First-principles data

## bixbyite In2O3, substitutional Ag on the In site, charge -1, spin 1/2, on the In site with 6 O at a mean 2.19 Å, about C2 symmetry, nucleus: In with 6 O at 2.14 to 2.24 Å, 3.77 Å from the atom with the most spin, mean of 2 alike
HSE06 results
remark: the isotropic part lacks core polarization
isotropic ¹¹⁵In hyperfine coupling a: -17.1 MHz
axial ¹¹⁵In hyperfine coupling b (A∥ = a + 2b): 1.52 MHz

## zinc-blende InP [F-43m], Sn on In's site next to a vacancy of P, charge +1, spin 1/2, about Cs symmetry, nucleus: In with 3 P at 2.55 to 2.58 Å, with the most spin, mean of 2 alike
HSE06 results
remark: this charge is never the stable one; the isotropic part lacks core polarization
isotropic ¹¹⁵In hyperfine coupling a: 852 MHz
axial ¹¹⁵In hyperfine coupling b (A∥ = a + 2b): 49.8 MHz